Task: estimate the r2SCAN+rVV10 result for the reaction Sn(NMe2)4 → Sn(NMe2)3* + NMe2* (dissociative adsorption) on bare Ge(100), with buckled dimers (p(2×2)) (A = 1.28 nm² per surface cell) (remark: not checked against measurements).
Answer: reaction energy (from the separated reactants to the product) -3.81 eV and reaction energy (from the separated reactants to the product, at the best site found) -4.21 eV

Q: What does rev-vdW-DF2 give for the elementary step CHC(C)CH(O)CC* + * → CHC(C)CHO* + C2* on Ir(100) (remark: not checked against measurements)?
A: The reaction energy (each species adsorbed separately) is -0.23 eV.

Task: estimate the RPBE//rev-vdW-DF2 result for the reaction Ru(PhEt)(chd)* + O* → Ru(PhEt)* + cyclo[CH(O)CH2CH2CHCHCH]* on Ru(10-11) (PhEt: ethylbenzene, chd: 1,3-cyclohexadiene) (remark: this method puts whole depositions too far uphill; an adsorbed state has a lower form, perhaps behind a barrier).
Answer: reaction energy (each species adsorbed separately) -1.45 eV

Q: What does rev-vdW-DF2 on r2SCAN+rVV10 geometries give for the reaction La-O + HF → La-F + H-O of one molecule with one La-O bond in La₂Hf₂O₇ in non-crystalline form (one reaction site selected for a low transition state, bond length 2.39 Å, 8 O on the attacked La, 1 Hf and 2 La on the leaving O, angles to that bond at O of 100° and 115°) (remark: the same calculation in r2SCAN+rVV10 missed its lab check on reaction energies; a learned potential made the glass; other bonds change too; the search is unsure in glasses with a metal; the molecule falls apart with no barrier; the attacked bond doesn't fully break; the energy may include a settling of the glass)?
A: The reaction energy (from the free gas and the empty glass, negative if favourable) is -1.20 eV.

Task: estimate the r2SCAN+rVV10//rev-vdW-DF2 result for loss of CH₃ from adsorbed AlH(CH₃)₂, giving AlH(CH₃)* and CH₃*, on Al-terminated RuAl(100) already carrying 11.2 CO per nm² (in-plane cell area 1.07 nm²) (remark: this method puts whole depositions too far uphill; an adsorbed state may be short-lived; the layer rearranges into a higher form than its reference, and a lower one may exist).
Answer: reaction energy (each species adsorbed separately) 0.49 eV

Q: What does r2SCAN on r2SCAN+rVV10 geometries give for the reaction Si-O + H2S → Si-SH + H-O of one molecule with one Si-O bond in porous OSG (SiCOH) with CH3/Si = 2/3 (Si₂₇C₁₈O₄₅H₅₄ cell) (lowest value found among bonds of this type) (remark: the same calculation in r2SCAN+rVV10 missed its lab check on reaction energies; the glass is a bond-switching model)?
A: The reaction energy (from the free gas and the empty glass, negative if favourable) is 0.36 eV.

Q: What does rev-vdW-DF2//r2SCAN+rVV10 give for the reaction SiH3* → SiH2* + H* (further dissociation; following SiH4 → SiH3* + H*; the grafted Si is bonded to three Co of the surface) on pristine Co(0001) surface (A = 0.84 nm² per surface cell) (remark: not checked against measurements)?
A: The reaction energy is -0.13 eV and the reaction energy (to the product, at the best site found) is -0.18 eV.

Q: What does rev-vdW-DF2//r2SCAN+rVV10 give for the reaction O-H* + O-PCl2* → (O)2PCl* + HCl (later ligand exchange; following O-H* + PCl3 → O-PCl2* + HCl; the grafted P is bonded to one O of the surface) on amorphous SiO2 with 4.1 OH per nm² (1.45 nm² cell) (remark: not checked against measurements; one patch of a glass that a learned potential made)?
A: The reaction energy (to the separated products) is 0.34 eV, the reaction energy (to the separated products, at the best site found) is 0.33 eV, the reaction energy (to the adsorbed products, before desorption) is 0.00 eV and the desorption energy of the gaseous product is 0.33 eV.

Q: What does optB88-vdW//rev-vdW-DF2 give for the reaction CH3C* → CH3* + C* on Si-terminated HfSi(210) (axes b < c < a) (remark: not checked against measurements; the surface itself rearranges)?
A: The reaction energy (each species adsorbed separately) is 0.91 eV.

Q: What does RPBE//rev-vdW-DF2 give for the reaction ZrBr₄* + SiI₃* → ZrBr₃* + SiBrI₃* on Si-terminated ZrSi₂(021) (axes c < a < b) (remark: this method puts whole depositions too far uphill; an adsorbed state has a lower form, perhaps behind a barrier)?
A: The reaction energy (each species adsorbed separately) is 0.82 eV.

Task: estimate the ωB97M-V//r2SCAN+rVV10 result for the reaction CH3* + H* → CH4(g) (recombinative desorption) at two top atoms that face each other across a trough (Ga-CH3 and Sb-H) on otherwise adsorbate-free GaSb(110) surface (A = 1.58 nm² per surface cell) (remark: not checked against measurements).
Answer: reaction energy (to the separated products) -0.70 eV, reaction energy (to the adsorbed products, before desorption) -0.92 eV and desorption energy of the gaseous product 0.22 eV

Task: estimate the RPBE//rev-vdW-DF2 result for the elementary step *CH₃C(CH₂)N → *CH₃C(CH)N + *H on the Ni/Si-terminated (010) facet of NiSi in the cell setting with b < a < c (remark: not checked against measurements).
Answer: reaction energy (each species adsorbed separately) 0.19 eV

Task: estimate the RPBE//rev-vdW-DF2 result for the reaction H2* → 2 H* on Si-terminated tetragonal WSi2(112) precovered with 4.8 CH per nm² (in-plane cell area 1.24 nm²) (remark: not checked against measurements; the surface itself rearranges).
Answer: reaction energy (each species adsorbed separately) -1.26 eV

Task: estimate the rev-vdW-DF2//r2SCAN+rVV10 result for the etch step (*Si)3SiCl + Br2(g) → (*Si)2SiBrCl + *SiBr (Br2 breaking the Si-Si back bond) on Si(111) with a full layer of Cl, one on each top Si atom (surface area of 1.15 nm² per cell) (remark: not checked against measurements; a ligand bridges two atoms, which the equation doesn't show; other bonds change too).
Answer: reaction energy (from the separated reactants to the product) 2.68 eV

Task: estimate the rev-vdW-DF2 result for CH₃OH* dissociation into CH₃* and OH* on Mo(321) with 3.6 preadsorbed N(CH₃)₂ per nm² (in-plane cell area 1.11 nm²) (remark: not checked against measurements).
Answer: reaction energy (each species adsorbed separately) -2.18 eV

Task: estimate the rev-vdW-DF2 result for the reaction Cu(dmap)* + H* → Cu* + Hdmap* on Al/Cu-terminated η2-CuAl(001) (axes b < c < a) (Hdmap: 1-dimethylamino-2-propanol, dmap: 1-dimethylamino-2-propoxide) (remark: this method puts whole depositions too far uphill).
Answer: reaction energy (each species adsorbed separately) 1.10 eV

Q: What does r2SCAN+rVV10 give for the reaction C2H5* + H* → C2H6(g) (recombinative desorption) at two top atoms that face each other across a trough (In-C2H5 and As-H) on otherwise adsorbate-free InAs(110) surface (A = 1.57 nm² per surface cell) (remark: not checked against measurements)?
A: The reaction energy (to the separated products) is -0.81 eV, the reaction energy (to the adsorbed products, before desorption) is -1.09 eV and the desorption energy of the gaseous product is 0.28 eV.

Task: estimate the r2SCAN+rVV10 result for the reaction Y-O + HCl → Y-Cl + H-O of one molecule with one Y-O bond in Y₂O₃ in non-crystalline form (for one 2.19 Å Y–O bond chosen for its low-energy transition state, attacked Y coordinated by 6 O, leaving O by 3 Y, Y–O–Y angles 113° and 124° to that bond) (remark: this method missed its lab check on reaction energies; a learned potential made the glass; other bonds change too; the search is unsure in glasses with a metal; the molecule falls apart with no barrier; the attacked bond doesn't fully break).
Answer: reaction energy (from the free gas and the empty glass, negative if favourable) -1.22 eV

Task: estimate the r2SCAN+rVV10//rev-vdW-DF2 result for the reaction CC(O)CC(CF3)O* → CCCC(CF3)O* + O* on Al/Cu-terminated θ-CuAl2(101) (remark: not checked against measurements; the surface itself rearranges).
Answer: reaction energy (each species adsorbed separately) -0.94 eV

Q: What does RPBE//rev-vdW-DF2 give for the reaction Rh(EtCp)(cod)* + H* → Rh(cod)* + EtCpH* on Rh(100) (EtCpH: 1-ethylcyclopentadiene, cod: 1,5-cyclooctadiene) (remark: this method puts whole depositions too far uphill; an adsorbed state has a lower form, perhaps behind a barrier)?
A: The reaction energy (each species adsorbed separately) is -1.34 eV.

Task: estimate the RPBE//rev-vdW-DF2 result for Si₃H₈* → SiH₃SiHSiH₃* + H* on NbSi₂(101̄2), Si-terminated, 7.8 CH₃ nm⁻² precoverage (in-plane cell area 1.53 nm²) (remark: not checked against measurements; the surface itself rearranges; it may split as it lands; the layer rearranges into a higher form than its reference, and a lower one may exist; an adsorbed state may be short-lived; may include a further rebuilding of the surface).
Answer: reaction energy (each species adsorbed separately) 1.50 eV

Task: estimate the RPBE//rev-vdW-DF2 result for MoOI₃* → MoOI₂* + I* on the Si-terminated Mo₅Si₃(110) surface (remark: this method puts whole depositions too far uphill).
Answer: reaction energy (each species adsorbed separately) -0.86 eV

Task: estimate the r2SCAN on r2SCAN+rVV10 geometries result for the reaction Zn-O + NH3 → Zn-NH2 + H-O of one molecule with one Zn-O bond in amorphous InGaZnO4 (mean over 3 typical bonds) (remark: the same calculation in r2SCAN+rVV10 missed its lab check on reaction energies; a learned potential made the glass; the search is unsure in glasses with a metal; at some sites the attacked bond doesn't fully break).
Answer: reaction energy (from the free gas and the empty glass, negative if favourable) 1.72 eV

Q: What does optB88-vdW//rev-vdW-DF2 give for POF₃* → PF₂O* + F* on Pt(111) (remark: not checked against measurements)?
A: The reaction energy (each species adsorbed separately) is 0.26 eV.